First-principles data

## tetragonal intermetallic Nb₃Ru₄Al in I4/mmm, no. 139
DFT (PBEsol) results
theoretical band gap: 0.00 eV

## cubic intermetallic LiZrRhSn in F4̄3m, no. 216, -1.5% biaxial strain in the (001) plane
evGW@r2SCAN results
theoretical band gap: 1.71 eV

## RbKAg2Se2 in P-3m1
revM11 results
theoretical band gap: 5.57 eV

## monoclinic cesium titanium oxide Cs₂Ti₂O₅ in C2/m, no. 12
HSE06 hybrid DFT results
theoretical band gap: 5.17 eV

## trigonal tin mercury sulfide SnHgS₂ in P3m1, no. 156
N12-SX results
theoretical band gap: 0.64 eV

## V6NiPt in Pm-3
WC results
theoretical band gap: 0.00 eV

## Y2SnSe4 in C2/m
HSE06 hybrid DFT results
theoretical band gap: 1.27 eV

## tetragonal intermetallic ZrAg₂ in I4/mmm, no. 139, on the lattice of YAg2
MS2 results
theoretical band gap: 0.00 eV

## monoclinic cesium gold telluride CsAuTe₃ in C2/c, no. 15
DFT (PBEsol) results
theoretical band gap: 0.27 eV

## cubic tantalum iridium silicide TaIrSi in F4̄3m, no. 216
B3PW91 results
theoretical band gap: 1.92 eV

## rhombohedral In₂Al₅As₄Bi₃ in R3m, no. 160, +1.6% uniaxial strain along [1-100], other dimensions held
r2SCAN meta-GGA results
theoretical band gap: 0.00 eV

## La2GaSi2Ge in P-6m2, on the lattice of La2GaAl2Ge
vdW-DF2 results
theoretical band gap: 0.00 eV

## tetragonal calcium scandium silver oxide Ca₂ScAgO₄ in P4/mmm, no. 123
HSE06 hybrid DFT results
theoretical band gap: 3.31 eV

## tetragonal Na₂RbBN₂ in I4/mmm, no. 139
HSE06 hybrid DFT results
theoretical band gap: 3.19 eV

## tetragonal ScGeSb in P4/nmm, no. 129
r2SCAN meta-GGA results
theoretical band gap: 0.00 eV

## tetragonal Al₂Cu₂NiIrW₂ in P4̄m2, no. 115
r2SCAN+rVV10 results
theoretical band gap: 0.00 eV

## Ti3Zn2Ga in P4/mmm
SOGGA results
theoretical band gap: 0.00 eV

## cubic MnBa₂TeO₆ in Fm3̄m, no. 225, +1.5% biaxial strain in the (001) plane
HSE06 hybrid DFT results
remark: not the ground state
theoretical band gap: 2.17 eV

## ScTaO4 in C2/c
sX-LDA results
theoretical band gap: 5.12 eV

## trigonal WTiSi₂C₄ in P3m1, no. 156
PBEsol+DMFT results
theoretical band gap: 0.00 eV

## orthorhombic AlGaPSb in Pmm2, no. 25, +3% biaxial strain in the (010) plane, other dimensions held
HSE06 hybrid DFT results
theoretical band gap: 0.60 eV

## Hf3Zn2In in P4/mmm, +1% uniaxial strain along [001]
HSE06 hybrid DFT results
theoretical band gap: 0.00 eV

## zinc-blende CdS in F-43m
DFT-LDA results
theoretical band gap: 0.86 eV
measured: band gap = 2.48 eV (cubic)

## alpha-SnS in Pnma, no. 62, -2.25% biaxial strain in the (001) plane
DFT-LDA results
theoretical band gap: 0.82 eV
measured: unstrained SnS (orthorhombic, Pnma): band gap = 1.08 eV (single crystal, 300 K, indirect, optical absorption)